r2SCAN+rVV10 gives BaSrPb (Pnma) a mh* along the heaviest direction of 1.66 m_0, a vertical energy spacing from the valence band edge to the next band below of 0.19 eV, a minimum energy separation to the next conduction band for states near the CBM of 0.39 eV, a minimum splitting between the top two valence bands near the VBM of 0.12 eV, a larger of the average electron and hole effective masses of 0.26 m_0 and an electron–hole directional contrast of 1.5.